| Compound | Space group | Case | Theory | Remark | Surface energy γ [J/m2] |
|---|---|---|---|---|---|
| Pd1 Rh2 Ru1 | R-3m | (10-10) face, 7.7 Å thick film | HSE06 | doubtful: it includes the strain energy of another functional's geometry | 2.46 |
| Fe1 Pd5 | Cmmm | (010) face, 5.7 Å thick film | HSE06 | doubtful: it includes the strain energy of another functional's geometry | 1.41 |
| Ca2 Mg1 Ni2 | Immm | (100) face, 8.3 Å thick film | HSE06 | doubtful: it includes the strain energy of another functional's geometry | 0.89 |
| Hg2 Te5 Zn3 | I-4m2 | (100) face, 4.4 Å thick film | LDA | doubtful: it includes the strain energy of another functional's geometry | 0.39 |
| anti-CdCl2-type Cs2O | R-3m | (11-20) face, 8.3 Å thick film | r²SCAN | - | 0.22 |
| CsRbSb2S4 | C2 | (100) surface, 19.7 Å film | HSEsol | doubtful: it includes the strain energy of another functional's geometry | 0.19 |
| Al1 Co1 Cu1 Ru1 | F-43m | (110) face, 4.1 Å thick film | HISS | doubtful: it includes the strain energy of another functional's geometry | 1.50 |
| Al1 As1 Ga3 P3 | Pmm2 | (010) face, 9.7 Å thick film | WC | doubtful: it includes the strain energy of another functional's geometry | 0.89 |
| TiCu4 | Pnma | (100) surface, 8.9 Å film | vdW-DF3-opt1 | doubtful: it includes the strain energy of another functional's geometry | 2.04 |
| Co1 Ga1 Ru1 Ta1 | F-43m | (110) face, 4.3 Å thick film | r²SCAN | doubtful | 2.28 |
| S1 Se2 Sr3 | P-3m1 | (11-20) face, 6.5 Å thick film | r²SCAN | - | 0.90 |
| Hf2 In3 Zr1 | Cmmm | (010) face, 13.1 Å thick film | WC | doubtful: it includes the strain energy of another functional's geometry | 1.48 |
| Ni1 Sc1 Sn1 | F-43m | (110) face, 8.6 Å thick film | LDA | - | 1.69 |
| SrBe2P2 | I4/mmm | (100) surface, 9.1 Å film | PBEsol | - | 1.16 |
| As2 In5 N2 Sb1 | R3m | (11-20) face, 8.0 Å thick film | PET-OMAD-S (machine-learned potential) | - | 0.26 |
| Ba5 Ca1 | P4/mmm | (110) face, 10.3 Å thick film | vdW-DF-cx | doubtful: it includes the strain energy of another functional's geometry | 0.57 |
| Cu2 Ni3 Ru1 | P3m1 | (11-20) face, 6.3 Å thick film | PBEsol | - | 2.45 |
| In2 P1 Sb1 | P2_1/m | (010) face, 11.0 Å thick film | r2SCAN+D3(BJ) | doubtful: it includes the strain energy of another functional's geometry | 0.58 |
| Ca4InSb | P4/mmm | (101) surface, 17.2 Å film | r2SCAN+SOC | doubtful: it includes the strain energy of another functional's geometry | 0.48 |
| IrPd3 | I4/mmm | (100) surface, 5.8 Å film | r2SCAN+SOC | doubtful: it includes the strain energy of another functional's geometry | 2.02 |
| Sr2AuSb | Fm-3m | (110) surface, 8.2 Å film | HSE06 | - | 0.54 |
| Bi1 Ca2 Mn1 O6 | C2/m | (010) face, 11.1 Å thick film | r2SCAN+rVV10 | not the ground state | 1.04 |
| Al1 Bi2 Ga1 | R3m | (11-20) face, 4.5 Å thick film | N12 | doubtful: it includes the strain energy of another functional's geometry | 0.28 |
| Zr3Fe | P4/mmm | (110) surface, 9.0 Å film | PBEsol | - | 1.68 |